According to r²SCAN, tetragonal strontium magnesium silicide (SrMg₂Si₂) (I4/mmm) has an ω_p of 2.55 eV, a root-mean-square Fermi velocity of 5.11 ×10⁵ m/s, an electrical resistivity times electron MFP of 41.0 ×10⁻¹⁶ Ω m², a lowest Drude plasma frequency of 2.46 eV, a largest intraband plasma frequency of 2.73 eV and a resistivity–mean free path product along the best axis of 35.4 ×10⁻¹⁶ Ω m².
According to r²SCAN, orthorhombic intermetallic Ba₃Sr₂Mg₃ (Immm) has an ω_p of 2.37 eV, a root-mean-square Fermi velocity of 3.96 ×10⁵ m/s, an electrical resistivity times electron MFP of 37.2 ×10⁻¹⁶ Ω m², a lowest Drude plasma frequency of 1.70 eV, a largest intraband plasma frequency of 3.09 eV and a resistivity–mean free path product along the best axis of 23.8 ×10⁻¹⁶ Ω m².
According to r²SCAN, cubic sodium platinum oxide (NaPt₃O₄) (Pm3̄n) has an ω_p of 4.22 eV, a root-mean-square Fermi velocity of 7.85 ×10⁵ m/s and an electrical resistivity times electron MFP of 22.4 ×10⁻¹⁶ Ω m².
According to r²SCAN, tetragonal europium gold aluminum silicide (EuAu₂AlSi) (P4/nmm) has an ω_p of 3.61 eV, a root-mean-square Fermi velocity of 4.44 ×10⁵ m/s, an electrical resistivity times electron MFP of 18.3 ×10⁻¹⁶ Ω m², a lowest Drude plasma frequency of 3.60 eV, a largest intraband plasma frequency of 3.63 eV and a resistivity–mean free path product along the best axis of 17.2 ×10⁻¹⁶ Ω m².
At the r²SCAN+rVV10 level, monoclinic La₄Sb₂AsN₂ (C2/m) shows an ω_p of 1.79 eV, a root-mean-square Fermi velocity of 3.29 ×10⁵ m/s, an electrical resistivity times electron MFP of 61.2 ×10⁻¹⁶ Ω m², a lowest Drude plasma frequency of 0.69 eV, a largest intraband plasma frequency of 2.69 eV and a resistivity–mean free path product along the best axis of 36.4 ×10⁻¹⁶ Ω m².
At the r²SCAN level, orthorhombic ordered PdSn₀.₅Ge₀.₅ (Pmc2₁) shows an ω_p of 4.93 eV, a root-mean-square Fermi velocity of 7.92 ×10⁵ m/s, an electrical resistivity times electron MFP of 16.7 ×10⁻¹⁶ Ω m², a lowest Drude plasma frequency of 4.11 eV, a largest intraband plasma frequency of 5.31 eV and a resistivity–mean free path product along the best axis of 13.9 ×10⁻¹⁶ Ω m².
At the r²SCAN level, TiRhIr2Al4 (R-3m) shows an ω_p of 2.93 eV, a root-mean-square Fermi velocity of 3.40 ×10⁵ m/s, an electrical resistivity times electron MFP of 20.7 ×10⁻¹⁶ Ω m², a lowest Drude plasma frequency of 2.93 eV, a largest intraband plasma frequency of 2.94 eV and a resistivity–mean free path product along the best axis of 19.2 ×10⁻¹⁶ Ω m².
At the r²SCAN level, orthorhombic intermetallic ZrNi₆Al₆ (Immm) shows an ω_p of 3.18 eV, a root-mean-square Fermi velocity of 3.35 ×10⁵ m/s, an electrical resistivity times electron MFP of 18.9 ×10⁻¹⁶ Ω m², a lowest Drude plasma frequency of 2.37 eV, a largest intraband plasma frequency of 4.36 eV and a resistivity–mean free path product along the best axis of 11.6 ×10⁻¹⁶ Ω m².
At the r²SCAN level, cubic intermetallic ScHfNi₂ (Fm3̄m) shows an ω_p of 5.80 eV, a root-mean-square Fermi velocity of 5.02 ×10⁵ m/s and an electrical resistivity times electron MFP of 7.63 ×10⁻¹⁶ Ω m².
According to r²SCAN, tetragonal zirconium ruthenium zinc germanide (ZrRu₄Zn₂Ge) (P4/mmm) has an ω_p of 4.60 eV, a root-mean-square Fermi velocity of 4.08 ×10⁵ m/s, an electrical resistivity times electron MFP of 10.2 ×10⁻¹⁶ Ω m², a lowest Drude plasma frequency of 4.22 eV, a largest intraband plasma frequency of 4.78 eV and a resistivity–mean free path product along the best axis of 9.59 ×10⁻¹⁶ Ω m².
According to r²SCAN, orthorhombic intermetallic Co₅Ni₂Ga (Amm2) has an ω_p of 4.39 eV, a root-mean-square Fermi velocity of 2.94 ×10⁵ m/s, an electrical resistivity times electron MFP of 12.4 ×10⁻¹⁶ Ω m², a lowest Drude plasma frequency of 3.77 eV, a largest intraband plasma frequency of 5.12 eV and a resistivity–mean free path product along the best axis of 10.9 ×10⁻¹⁶ Ω m².
According to r²SCAN, tetragonal intermetallic Ca₂Ag₄InGa₃ (P4̄m2) has an ω_p of 6.09 eV, a root-mean-square Fermi velocity of 7.98 ×10⁵ m/s, an electrical resistivity times electron MFP of 10.9 ×10⁻¹⁶ Ω m², a lowest Drude plasma frequency of 5.42 eV, a largest intraband plasma frequency of 6.40 eV and a resistivity–mean free path product along the best axis of 9.84 ×10⁻¹⁶ Ω m².
According to r²SCAN, monoclinic intermetallic Zr₄Ni₂In₅ (P2/m) has an ω_p of 2.83 eV, a root-mean-square Fermi velocity of 3.82 ×10⁵ m/s, an electrical resistivity times electron MFP of 25.2 ×10⁻¹⁶ Ω m², a lowest Drude plasma frequency of 2.16 eV, a largest intraband plasma frequency of 3.80 eV and a resistivity–mean free path product along the best axis of 15.3 ×10⁻¹⁶ Ω m².
At the r²SCAN level, monoclinic intermetallic Sr₂ZnSn₂ (C2/m) shows an ω_p of 1.33 eV, a root-mean-square Fermi velocity of 4.65 ×10⁵ m/s, an electrical resistivity times electron MFP of 139 ×10⁻¹⁶ Ω m², a lowest Drude plasma frequency of 1.02 eV, a largest intraband plasma frequency of 1.72 eV and a resistivity–mean free path product along the best axis of 87.0 ×10⁻¹⁶ Ω m².
According to r²SCAN, orthorhombic intermetallic Cu₂Ga₂Al (Pmmn) has an ω_p of 6.35 eV, a root-mean-square Fermi velocity of 10.4 ×10⁵ m/s, an electrical resistivity times electron MFP of 13.8 ×10⁻¹⁶ Ω m², a lowest Drude plasma frequency of 5.19 eV, a largest intraband plasma frequency of 6.90 eV and a resistivity–mean free path product along the best axis of 12.0 ×10⁻¹⁶ Ω m².
According to r²SCAN, TiPd12Au3 (P4/mmm) has an ω_p of 4.20 eV, a root-mean-square Fermi velocity of 3.31 ×10⁵ m/s, an electrical resistivity times electron MFP of 11.6 ×10⁻¹⁶ Ω m², a lowest Drude plasma frequency of 3.75 eV, a largest intraband plasma frequency of 4.41 eV and a resistivity–mean free path product along the best axis of 10.8 ×10⁻¹⁶ Ω m².
At the r²SCAN level, Pd3GaSn (P21/m) shows an ω_p of 4.89 eV, a root-mean-square Fermi velocity of 7.16 ×10⁵ m/s, an electrical resistivity times electron MFP of 15.5 ×10⁻¹⁶ Ω m², a lowest Drude plasma frequency of 4.32 eV, a largest intraband plasma frequency of 5.63 eV and a resistivity–mean free path product along the best axis of 11.5 ×10⁻¹⁶ Ω m².
According to r²SCAN, monoclinic AgCuSe (copper silver selenide) (C2/m) has an ω_p of 0.96 eV, a root-mean-square Fermi velocity of 3.86 ×10⁵ m/s, an electrical resistivity times electron MFP of 226 ×10⁻¹⁶ Ω m², a lowest Drude plasma frequency of 0.55 eV, a largest intraband plasma frequency of 1.27 eV and a resistivity–mean free path product along the best axis of 138 ×10⁻¹⁶ Ω m².
According to r²SCAN, Ba3CuSn3 (C2/m) has an ω_p of 1.64 eV, a root-mean-square Fermi velocity of 2.85 ×10⁵ m/s, an electrical resistivity times electron MFP of 57.3 ×10⁻¹⁶ Ω m², a lowest Drude plasma frequency of 0.76 eV, a largest intraband plasma frequency of 2.41 eV and a resistivity–mean free path product along the best axis of 30.8 ×10⁻¹⁶ Ω m².
According to r²SCAN, RbHg2 (Imma) has an ω_p of 3.56 eV, a root-mean-square Fermi velocity of 5.54 ×10⁵ m/s, an electrical resistivity times electron MFP of 22.6 ×10⁻¹⁶ Ω m², a lowest Drude plasma frequency of 3.16 eV, a largest intraband plasma frequency of 3.82 eV and a resistivity–mean free path product along the best axis of 19.8 ×10⁻¹⁶ Ω m².
According to r²SCAN, tetragonal calcium palladium platinum boride (CaPd₂PtB) (P4mm) has an ω_p of 4.88 eV, a root-mean-square Fermi velocity of 7.26 ×10⁵ m/s, an electrical resistivity times electron MFP of 15.5 ×10⁻¹⁶ Ω m², a lowest Drude plasma frequency of 4.07 eV, a largest intraband plasma frequency of 6.18 eV and a resistivity–mean free path product along the best axis of 9.47 ×10⁻¹⁶ Ω m².
At the r²SCAN level, orthorhombic intermetallic CaZn₆Ga₆ (Immm) shows an ω_p of 6.21 eV, a root-mean-square Fermi velocity of 9.80 ×10⁵ m/s, an electrical resistivity times electron MFP of 13.1 ×10⁻¹⁶ Ω m², a lowest Drude plasma frequency of 5.86 eV, a largest intraband plasma frequency of 6.66 eV and a resistivity–mean free path product along the best axis of 11.6 ×10⁻¹⁶ Ω m².
At the r²SCAN level, monoclinic nickel platinum germanide (Ni₃PtGe₄) (Pm) shows an ω_p of 4.60 eV, a root-mean-square Fermi velocity of 6.03 ×10⁵ m/s, an electrical resistivity times electron MFP of 15.1 ×10⁻¹⁶ Ω m², a lowest Drude plasma frequency of 4.00 eV, a largest intraband plasma frequency of 5.04 eV and a resistivity–mean free path product along the best axis of 13.5 ×10⁻¹⁶ Ω m².
According to r²SCAN, TaPdAl (I4mm) has an ω_p of 4.15 eV, a root-mean-square Fermi velocity of 5.24 ×10⁵ m/s, an electrical resistivity times electron MFP of 16.6 ×10⁻¹⁶ Ω m², a lowest Drude plasma frequency of 3.77 eV, a largest intraband plasma frequency of 4.33 eV and a resistivity–mean free path product along the best axis of 14.2 ×10⁻¹⁶ Ω m².